Calculated properties

CsPa(PO4)2 (P-3)
functional: r²SCAN + SOC
SOC-corrected r2SCAN band gap: 2.79 eV

LiNa2AsBr6 (R3, No. 146)
functional: r²SCAN + SOC
SOC-corrected r2SCAN band gap: 3.35 eV

Ta2LaO5N (P21, No. 4)
functional: r²SCAN + SOC
SOC-corrected r2SCAN band gap: 2.82 eV

C8H9N3O3 (P21, No. 4)
functional: r²SCAN + SOC
SOC-corrected r2SCAN band gap: 1.60 eV

K3BeZr6Cl15 (C2/c)
functional: r²SCAN + SOC
SOC-corrected r2SCAN band gap: 1.12 eV

HfCeGe2O8 (I-4m2, No. 119)
functional: r²SCAN + SOC
SOC-corrected r2SCAN band gap: 2.14 eV

C13H14N2O (P-1, No. 2)
functional: r²SCAN + SOC
SOC-corrected r2SCAN band gap: 1.96 eV

Sc4N2Se3 (C2/m, No. 12)
functional: r²SCAN + SOC
SOC-corrected r2SCAN band gap: 1.60 eV